Calculated properties

Q: What does GGA-PBEsol give for the band of the rock of CH2 bonded to C and O (mixed with the O-C stretch of CH2 bonded to C and O; the 2nd highest in wavenumber of 3 such; one mode per cell) at the reacting site after the step O-HfCl3* + glycol → O-HfCl2(OCH2CH2OH)* + HCl (earlier: HfCl4 binds at O-H and loses Cl as HCl) on α-cristobalite SiO2(101) slab bearing 4.9 single silanols (≡Si-OH) per square nanometer of surface (1.6 nm² surface cell) (remark: not checked against measurements; another conformer than in r2SCAN+rVV10; the product may have lower forms)?
A: The infrared intensity per cell for polarization perpendicular to the surface is 2.0 km/mol.